DFT results

cluster of 3 Zn atoms on the clean rutile TiO2(110) surface, lowest-energy flat-lying configuration by r2SCAN+rVV10 (remark: depends on the slab's thickness; the flat form isn't level) -> minimum Zn–Zn distance within the cluster 2.37 Å, closest contact with a surface O atom 2.04 Å, net Bader charge of the cluster 1.48 e, net Hirshfeld spin moment of the cluster 0.0 μB, adhesion energy from a single-point free-cluster reference at the supported geometry (positive if bound) 3.51 eV